Computed values

Tl$_{2}$CdZnF$_{6}$ (P4/mmm, no. 123) ((001) biaxial strain, ε = +2.4%) was studied in r²SCAN, where its E$_{strained}$ − E$_{unstrained}$ equals 7.187 meV per atom and its average in-plane stress (tensile positive) equals 2.932 GPa.
CsAuF6 (R-3m) (+0.5% biaxial strain in the (0001) plane) was studied in PET-MAD-S 1.6 (machine-learned potential), where its E$_{strained}$ − E$_{unstrained}$ equals 0.103 meV per atom and its average in-plane stress (tensile positive) equals 0.179 GPa.
Within PBEsol+D3(BJ), cadmium telluride (under uniaxial strain of +3% in the [001] direction) is found to have an E$_{strained}$ − E$_{unstrained}$ of 1.888 meV per atom and a σ$_{uniaxial}$ (tensile > 0) of 0.733 GPa.
TaW$_{3}$Mo$_{4}$ (Pmmm, no. 47) ((100) biaxial strain, ε = +0.75%) was studied in HISS (remark: doubtful), where its E$_{strained}$ − E$_{unstrained}$ equals 3.544 meV per atom.
ZnTe (P6422) (+2.25% shear strain between [0001] and [1-100]) was studied in PET-OMAD-S (machine-learned potential), where its E$_{strained}$ − E$_{unstrained}$ equals 1.218 meV per atom and its τ$_{shear}$ equals 0.683 GPa.
CuAlTe2 (R3m) (+1.5% uniaxial strain along [1-100]) was studied in HSE, where its E$_{strained}$ − E$_{unstrained}$ equals 1.298 meV per atom and its σ$_{uniaxial}$ (tensile > 0) equals 0.989 GPa.
ScInN2 (I41/amd) (+1.5% biaxial strain in the (001) plane, other dimensions held) was studied in PET-MAD-S 1.6+D3(BJ) (machine-learned potential), where its E$_{strained}$ − E$_{unstrained}$ equals 7.304 meV per atom and its average in-plane stress (tensile positive) equals 6.324 GPa.
cubic aluminum nitride (F-43m, no. 216) (+2.25% shear deformation between [110] and [001]) was studied in MACE-MPA-0 (machine-learned potential), where its E$_{strained}$ − E$_{unstrained}$ equals 2.787 meV per atom and its τ$_{shear}$ equals 3.720 GPa.
Within GGA-PBEsol, BaPdO$_{3}$ (P6$_{3}$mc, no. 186) (under uniaxial strain of +1.2% in the [11-20] direction) is found to have an E$_{strained}$ − E$_{unstrained}$ of 0.654 meV per atom and a σ$_{uniaxial}$ (tensile > 0) of 1.167 GPa.
Al$_{3}$NPAs (P3m1, no. 156) ([1-100] axis strained by +2%, remaining dimensions unchanged) was studied in vdW-DF2, where its E$_{strained}$ − E$_{unstrained}$ equals 1.142 meV per atom and its σ$_{uniaxial}$ (tensile > 0) equals 0.434 GPa.
Ga6AlAsSb6 (Imm2) (-1% uniaxial strain along [100]) was studied in PET-OMAD-S (machine-learned potential), where its E$_{strained}$ − E$_{unstrained}$ equals 0.623 meV per atom and its σ$_{uniaxial}$ (tensile > 0) equals -0.743 GPa.
Within MACE-MPA-0+D3(BJ) (machine-learned potential), 2H-tin disulfide (P-3m1, no. 164) (+1.5% shear deformation between [11-20] and [1-100]) is found to have an E$_{strained}$ − E$_{unstrained}$ of 0.727 meV per atom and a τ$_{shear}$ of 0.703 GPa.
Within WC, Li$_{7}$TaO$_{6}$ (R3, no. 146) (under uniaxial strain of +1.2% in the [0001] direction) is found to have an E$_{strained}$ − E$_{unstrained}$ of 0.539 meV per atom and a σ$_{uniaxial}$ (tensile > 0) of 1.563 GPa.
Within LAK, MgZnSSe (Pmm2, no. 25) ((001) biaxial strain, ε = +2%) is found to have an E$_{strained}$ − E$_{unstrained}$ of 4.684 meV per atom and an average in-plane stress (tensile positive) of 1.547 GPa.
Within MACE-MPA-0 (machine-learned potential), RhIn$_{2}$ (Cmc2$_{1}$, no. 36) ([001] axis strained by +3%, remaining dimensions unchanged) is found to have an E$_{strained}$ − E$_{unstrained}$ of 6.234 meV per atom and a σ$_{uniaxial}$ (tensile > 0) of 2.820 GPa.
SrMgSe2 (R-3m) (+1% biaxial strain in the (0001) plane) was studied in DFT-LDA, where its E$_{strained}$ − E$_{unstrained}$ equals 1.467 meV per atom and its average in-plane stress (tensile positive) equals 1.007 GPa.
RbK2H2F (No. 139) ((001) in-plane biaxial strain of -0.75%) was studied in optB88-vdW, where its E$_{strained}$ − E$_{unstrained}$ equals 0.584 meV per atom and its average in-plane stress (tensile positive) equals -0.412 GPa.
skippenite (Bi$_{2}$Se$_{2}$Te) (+3.6% shear deformation between [1-100] and [11-20]) was studied in PET-OMat-S+D3(BJ) (machine-learned potential), where its E$_{strained}$ − E$_{unstrained}$ equals 2.593 meV per atom and its τ$_{shear}$ equals 0.794 GPa.
Within r²SCAN, cubic cadmium peroxide ((110) biaxial strain, ε = -1.2%) is found to have an E$_{strained}$ − E$_{unstrained}$ of 1.833 meV per atom and an average in-plane stress (tensile positive) of -1.953 GPa.
Within r2SCAN+D3(BJ), BiSbSTeSe (Cm, no. 8) ((100) biaxial strain, ε = +2%) is found to have an E$_{strained}$ − E$_{unstrained}$ of 5.119 meV per atom and an average in-plane stress (tensile positive) of 1.325 GPa.
KSr$_{2}$O$_{6}$I (R-3, no. 148) ((11-20) biaxial strain, ε = +1.5%) was studied in GGA-PBEsol, where its E$_{strained}$ − E$_{unstrained}$ equals 2.053 meV per atom and its average in-plane stress (tensile positive) equals 1.396 GPa.
Within HSE, chalcopyrite ZnGeSb$_{2}$ (ε$_{biax}$ = +3% in the (001) plane, all other strains zero) is found to have an E$_{strained}$ − E$_{unstrained}$ of 19.68 meV per atom and an average in-plane stress (tensile positive) of 3.411 GPa.
FeSi-type PtAl ((111) biaxial strain, ε = -1.6%) was studied in CHGNet 0.3.0 (machine-learned potential), where its E$_{strained}$ − E$_{unstrained}$ equals 3.301 meV per atom and its average in-plane stress (tensile positive) equals -2.182 GPa.
Within r²SCAN, In$_{2}$Al$_{5}$As$_{4}$P$_{3}$ (R3m, no. 160) ((0001) biaxial strain, ε = +0.5%) is found to have an E$_{strained}$ − E$_{unstrained}$ of 0.597 meV per atom and an average in-plane stress (tensile positive) of 0.814 GPa.
Within r²SCAN, Cd5S3Se2 (I-4m2) (-1% uniaxial strain along [001]) is found to have an E$_{strained}$ − E$_{unstrained}$ of 0.202 meV per atom and a σ$_{uniaxial}$ (tensile > 0) of -0.239 GPa.
SrOs$_{2}$O$_{6}$ (P-31m, no. 162) ((0001) biaxial strain, ε = +1.5%) was studied in r2SCAN-L, where its E$_{strained}$ − E$_{unstrained}$ equals 4.800 meV per atom and its average in-plane stress (tensile positive) equals 3.975 GPa.
CdHgZn2S4 (R3m) (-3% uniaxial strain along [11-20]) was studied in r²SCAN, where its E$_{strained}$ − E$_{unstrained}$ equals 4.061 meV per atom and its σ$_{uniaxial}$ (tensile > 0) equals -1.945 GPa.
Ti3Mg2 (R-3m) (-1.6% biaxial strain in the (0001) plane) was studied in MACE-MPA-0 (machine-learned potential), where its E$_{strained}$ − E$_{unstrained}$ equals 4.214 meV per atom and its average in-plane stress (tensile positive) equals -2.330 GPa.
ordered AlAs$_{0.4}$P$_{0.6}$ (R3m, no. 160) ((0001) biaxial strain, ε = +0.75%) was studied in GFN1-xTB (tight binding), where its E$_{strained}$ − E$_{unstrained}$ equals 1.077 meV per atom and its average in-plane stress (tensile positive) equals 1.050 GPa.
Ga5PAs3Sb (R3m) (+2.25% uniaxial strain along [11-20]) was studied in PET-OMat-S (machine-learned potential), where its E$_{strained}$ − E$_{unstrained}$ equals 3.324 meV per atom and its σ$_{uniaxial}$ (tensile > 0) equals 1.909 GPa.
Within MACE-MPA-0 (machine-learned potential), tetragonal SrCuO$_{2}$ ([110] axis strained by +3.6%, remaining dimensions unchanged) is found to have an E$_{strained}$ − E$_{unstrained}$ of 13.96 meV per atom and a σ$_{uniaxial}$ (tensile > 0) of 8.861 GPa.
HfZrTi2Ni4Ge4 (Pm) (+2.25% shear strain between [010] and [001]) was studied in PET-MAD-S 1.6 (machine-learned potential), where its E$_{strained}$ − E$_{unstrained}$ equals 2.308 meV per atom and its τ$_{shear}$ equals 1.990 GPa.